Calculated properties

1. clean β-Si3N4(10-10) surface, B atom (in BCl2; bonded to 2 Cl, and to N of the surface) of reacted BCl3 (split into BCl2 (on N) and Cl (on Si)), areal coverage of 0.76 per square nanometer: r2SCAN on r2SCAN+rVV10 geometries (remark: other products may be lower) Bader charge of B (ground state) 2.12 e